[r²SCAN] tetragonal PbTiO3 (P4mm), Cr substituting for Ti, 1 in 8: cell parameter a = 3.844 Å, lattice parameter c = 4.426 Å, average distance from the dopant site to its 5 nearest neighbors = 1.894 Å, ΔV_atom/V_atom = -1.268 %
[optB88-vdW] tetragonal Hf₅NbRu₄ (#123), (110) slab, 9.1 Å thick film (remark: doubtful: it includes the strain energy of another functional's geometry): surface energy σ = 2.32 J/m2
[GGA-PBEsol] GeTe, (100)-oriented film, ≈12 Å thick, Ge → Pb substitution at the outermost Ge sites: electron affinity χ = 3.88 eV
[PBEsol+U] monoclinic FeBi₂SnO₆ (#14), (010) slab, 12.0 Å thick film: total magnetic moment per atom = 0.40 μB/atom
[vdW-DF3-opt1] monoclinic Ni₂AuCu₈ (#12), (001) slab, 16.5 Å thick film: WF = 4.72 eV
[HSE] rhombohedral KNa₂YCl₆ (#146), neutral chlorine vacancy (VCl) (site 1 of 2), relative to the pure elements, supercell of 30 atoms (remark: doubtful: it includes the strain energy of another functional's geometry): formation energy = 4.67 eV
[r²SCAN] monoclinic ordered In₀.₅Al₀.₅P₀.₇₅As₀.₂₅ (#8), selenium replacing arsenic (SeAs), 1 in every 4 substituted: cell parameter a = 13.57 Å, cell length b = 4.041 Å, lattice parameter c = 6.992 Å, average distance from the dopant site to its 4 nearest neighbors = 2.633 Å, ΔV_atom/V_atom = -0.075 %
[vdW-DF] orthorhombic W₂NiCuAl₄ (#47): mean density of states in a window of roughly ±0.4 eV centred on EF = 0.470 states/eV per atom
[r2SCAN+D4] orthorhombic Sr₃In₂P₄ (#58): ΔEf = -1.01 eV/atom
[GAM] stannite-type Cu₂HgSiTe₄, platinum replacing copper (PtCu), 1 in every 8 substituted: calculated highest occupied to lowest unoccupied eigenvalue gap = 0.000 eV
[HISS] monoclinic Ga₆P₅Sb (#8), (010) slab, 17.6 Å thick film: electron affinity χ = 4.12 eV
[HISS] trigonal NbWV₂S₈ (#156), yttrium replacing niobium (Y_Nb), 1 in every 4 substituted: M_tot per cell = 8.094 Bohr magnetons, largest on-site spin moment = 1.187 Bohr magnetons
[LAK] rhombohedral ordered Ba₁.₅Sr₁.₅Sn₀.₅Ge₀.₅O (#166): calculated band gap = 0.00 eV
[r²SCAN] tetragonal Ta₅Cu₄Ge₄ (#87): ΔEf = -0.28 eV/atom
[r2SCAN+rVV10] TaIr (Pmma), Au substituting for Ir (site 1 of 2), 1 in 12: mean density of states in a window of roughly ±0.4 eV centred on EF = 0.700 states/eV per atom
[GGA-PBEsol] orthorhombic TlMnCl₃ (#62), (010) slab, 5.6 Å thick film: total magnetic moment per atom = 1.00 μB/atom